NpCuCsS3 (Cmcm, no. 63) was studied in r²SCAN+rVV10, where its me* (DOS) equals 2.8 m₀, its effective DOS Nc (T = 300 K) equals 1.2e+20 cm^-3, its ΔE to next CB (same spin) equals 0.00 eV, its energy separation to the opposite-spin conduction band minimum equals 0.65 eV, its effective mass (holes) equals 2.7 m₀ and its valence-band density-of-states effective mass equals 3.8 m₀.
Au2Ba3Ge4 (C2/m, no. 12) was studied in r2SCAN, where its heat of formation equals -0.72 eV/atom.
Within r2SCAN, InCuFrF6 (Imma, no. 74) is found to have a ⟨q_Bader⟩(Fr) of 0.96 e, a ⟨q_Bader⟩(Cu) of 1.46 e, a ⟨q_Bader⟩(In) of 2.19 e and a ⟨q_Bader⟩(F) of -0.77 e.
Zn8Co4Ca (I4/mmm, no. 139) was studied in r2SCAN, where its Co magnetic moment equals 1.53 μB.